DFT results

OFR2 predicts that a neutral Rh vacancy in ScRhCu2 (space group P4/mmm) (32-atom cell, from the pure elements) (remark: doubtful: it includes the strain energy of another functional's geometry) has a ΔEf of 2.29 eV.

SOGGA predicts that Ru6NiAl7 (space group R-3) has a N(E) within ~0.4 eV of EF of 0.702 states/eV per atom.

BEEF-vdW gives a (10-10) slab of Zr3RhPd2Al3 (space group P-62m) (12.4 Å thick) (remark: doubtful: it includes the strain energy of another functional's geometry) a γ_surf of 1.90 J/m².

r2SCAN meta-GGA gives Zr5Ta3Rh (space group Imm2) a formation energy per atom of -0.02 eV per atom.